Formula & System & Theory & Harmonic vibrational wavenumber [cm⁻¹] & ω$_{harm}$ (64-site cell, 1 k-point) [cm⁻¹] & Harmonic frequency with ¹³C substituted for ¹²C at the defect C atom [cm⁻¹] \\
\hline
c-Si & complex formed by substitutional carbon and substitutional tin (C$_{\mathrm{Si}}$–Sn$_{\mathrm{Si}}$), charge 0, C3v symmetry, local vibrational mode: the 2nd highest of 2 & DFT-r2SCAN & 555 & 560 & 539 \\